Computed values

crystal  symmetry  system  observed  functional  remark  result
Sc4SiGe3  P-1  P-1 order with 50% unlike pairs  -  TM  -  density of states N(E) averaged over approximately EF ± 0.4 eV 0.505 states/eV per atom
monoclinic Cd2Cu4Ge2SSeTe6  Cm, monoclinic  -  -  PBEsol  -  min. Se–1NN distance 2.391 Å; longest Se bond length in the first coordination shell 2.650 Å
monoclinic Cu4MnS7Si2  C2, monoclinic  -  -  LDA  doubtful: it includes the strain energy of another functional's geometry  formation energy per atom -0.52 eV/atom
rhombohedral Be4MgSSe4  R3m, rhombohedral  (10-10) in-plane biaxial strain of +3%  -  PBE0  -  computed energy gap 3.53 eV
monoclinic SSbScTe2  Cm, monoclinic  -  -  HSE06  -  density of states N(E) averaged over approximately EF ± 0.2 eV 0.077 states/eV per atom
alpha-PbO2  Pbcn  -  formation enthalpy = -63.2 kcal/mol (α, 298 K)  LDA  doubtful: it includes the strain energy of another functional's geometry  formation energy per atom -1.16 eV/atom
Cs3Cl2Br  P-6m2  -0.8% uniaxial strain along [0001]  -  PBEsol  without LO-TO splitting  highest phonon wavenumber at q = 0 (without LO–TO splitting) 144 cm⁻¹
monoclinic GaO8P2Sr  C2/m, monoclinic  -  -  AM05  -  density of states N(E) averaged over approximately EF ± 0.4 eV 0.634 states/eV per atom
monoclinic C8H6Se2  P21/c, monoclinic  -  -  r2SCAN+D3(BJ)-ATM  -  formation energy per atom 0.09 eV/atom
orthorhombic BrI2Ti  Ama2, orthorhombic  under uniaxial strain of +1% in the [010] direction  -  vdW-DF-cx  doubtful: the k-mesh, or the interpolation on it, may be too coarse  net magnetic moment μ 0.12 μB per atom
Nb4W2Mo3  P-3m1  +1% biaxial strain in the (0001) plane, other dimensions held  -  r2SCAN  -  total energy per atom referenced to zero strain 4.976 meV per atom; mean in-plane stress σ∥ (positive = tensile) 5.020 GPa
GaCu2Ag  P4/mmm  -  -  PBEsol  -  lowest optical-branch frequency at the BZ center (negative for an imaginary mode) 48.11 cm⁻¹
orthorhombic NbO8Si3  Cmmm, orthorhombic  -  -  PBEsol  -  density of states N(E) averaged over approximately EF ± 0.4 eV 0.114 states/eV per atom
orthorhombic Ag3Hf3Hg2MgTi3  Cmm2, orthorhombic  under uniaxial strain of +0.5% in the [010] direction  -  HSE06  -  computed energy gap 0.00 eV
Mn3Ni  P-4m2  -  -  PBEsol  -  ρ_calc 8.909 g/cm^3; average nearest-neighbour interatomic distance 2.440 Å; lattice constant a 3.469 Å; length of lattice vector c 3.461 Å; Ni-site bond length averaged over the 12 nearest neighbours 2.451 Å
rhombohedral CdMg2S2Se  R3m, rhombohedral  -  -  PBEsol  -  ρ_calc 3.451 g/cm^3; average nearest-neighbour interatomic distance 2.492 Å; lattice constant a 4.104 Å; length of lattice vector c 30.10 Å; Mg-site bond length averaged over the 4 nearest neighbours 2.485 Å